RhW (P4/mmm, no. 123) / r²SCAN / elastic stiffness C11: 651 GPa / elastic stiffness C12: 101 GPa / elastic stiffness C13: 206 GPa / elastic stiffness C33: 536 GPa / elastic stiffness C44: 202 GPa / elastic stiffness C66: 74.9 GPa
Sc3Mg2Co (Cmmm) / r²SCAN / elastic stiffness C11: 104 GPa / elastic stiffness C12: 29.6 GPa / elastic stiffness C13: 29.9 GPa / elastic stiffness C22: 81.5 GPa / elastic stiffness C23: 37.2 GPa / elastic stiffness C33: 76.1 GPa
LaNi2GeN (Cmcm) / r²SCAN / elastic stiffness C44: 60.1 GPa / elastic stiffness C55: 96.3 GPa / elastic stiffness C66: 79.2 GPa
Rh4YLa2Ge3 (P-4m2, no. 115) / r²SCAN / elastic stiffness C11: 179 GPa / elastic stiffness C12: 96.0 GPa / elastic stiffness C13: 95.7 GPa / elastic stiffness C33: 166 GPa / elastic stiffness C44: 23.6 GPa / elastic stiffness C66: 68.3 GPa
Cr3Sr2O8 (P-1, no. 2) / r2SCAN+U / elastic stiffness C24: -9.4 GPa / elastic stiffness C25: -21.9 GPa / elastic stiffness C26: 6.4 GPa / elastic stiffness C34: -9.1 GPa / elastic stiffness C35: -11.0 GPa / elastic stiffness C36: -6.8 GPa
Zn2MnP2O8 (P-1, no. 2) / r2SCAN+U / elastic stiffness C44: 47.3 GPa / elastic stiffness C55: 36.5 GPa / elastic stiffness C66: 61.8 GPa / elastic stiffness C14: -12.8 GPa / elastic stiffness C15: 29.2 GPa / elastic stiffness C16: 5.3 GPa
SnNi2Y2 (Cmmm, no. 65) / r²SCAN / elastic stiffness C44: 45.8 GPa / elastic stiffness C55: 39.5 GPa / elastic stiffness C66: 55.6 GPa
ZnCu2La (P63/mmc, no. 194) / r²SCAN / elastic stiffness C11: 139 GPa / elastic stiffness C12: 64.8 GPa / elastic stiffness C13: 49.7 GPa / elastic stiffness C33: 95.8 GPa / elastic stiffness C44: 22.6 GPa
HgAsF7 (P21/c, no. 14) / r2SCAN+rVV10 / elastic stiffness C44: 4.3 GPa / elastic stiffness C55: 5.5 GPa / elastic stiffness C66: 1.3 GPa / elastic stiffness C15: -1.2 GPa / elastic stiffness C25: -2.1 GPa / elastic stiffness C35: -5.4 GPa
Sc5TiP6 (C2/m) / r²SCAN / elastic stiffness C11: 203 GPa / elastic stiffness C12: 54.6 GPa / elastic stiffness C13: 68.1 GPa / elastic stiffness C22: 204 GPa / elastic stiffness C23: 68.3 GPa / elastic stiffness C33: 190 GPa
Pd(O2)F2 (P-1) / r2SCAN+rVV10 / elastic stiffness C45: 5.3 GPa / elastic stiffness C46: -2.9 GPa / elastic stiffness C56: -3.2 GPa
Ta4SrS8 (P-1, no. 2) / r2SCAN+rVV10 / elastic stiffness C44: 18.0 GPa / elastic stiffness C55: 21.6 GPa / elastic stiffness C66: 69.5 GPa / elastic stiffness C14: 0.0 GPa / elastic stiffness C15: 2.0 GPa / elastic stiffness C16: 0.0 GPa